Computed values

With r2SCAN, we obtain for Ir₃Ge₂ [Cmcm] a 450 nm reflectance of 50 %, a 550 nm reflectance of 49 %, a 633 nm reflectance of 50 % and a 650 nm reflectance of 51 %.